{"formula": "InGaZnO4 (R3m) with Sb on 25% of the Zn sites (3.1×10²¹ cm⁻³)", "case": "crystal with Ga and Zn in separate layers, periodic array of neutral dopants, at the undoped r2SCAN lattice, site symmetry m, no spin-orbit coupling", "xc": "LAK on r²SCAN geometries", "remark": "not checked against measurements; its carriers are neither clearly free nor bound; the valence band edge is ill-defined", "calculated mean energy of the Sb s level in the gap (above the valence band edge) [eV]": 1.31, "calculated bottom of the Sb s level in the gap (above the valence band edge) [eV]": 0.760, "calculated top of the Sb s level in the gap (above the valence band edge) [eV]": 1.57, "filling of the Sb s level in the gap [%]": 100, "share on Sb of the Sb s level in the gap [%]": 31}